crystal	space group	method	density of states at the Fermi level [per eV per atom]
Ru₂HoSi₂	I4/mmm	r2SCAN	0.42
Al₂AgPr	R3̄m	r2SCAN	0.55
Zn₁₂Pd₅Ba₂	R3̄m	r2SCAN	0.41
Zn₃V₄Ti₂N₃	C2/c	r2SCAN	0.52